hydroxylated m-HfO2(001) at a bridging OH coverage of 7.6 nm⁻², surface Hf atom (bonded to 6 O, and to N of the adsorbate; 1.0 Å below the adsorbate-free surface's top heavy atom; one of 2 alike) beside intact adsorbed Hf(NMe2)4, 0.95 nm⁻² coverage by PBEsol ΔSCF on r²SCAN+rVV10 geometries (remark: its lab check passed, but had no case like this; its calibration, in a metal, may not carry over; at best metastable, as a reacted form is lower; less sure for a transition metal in a compound) → EB(Hf 4f7/2) (adsorbate-free surface E_vac = 0, calibrated to one experimental line) 20.85 eV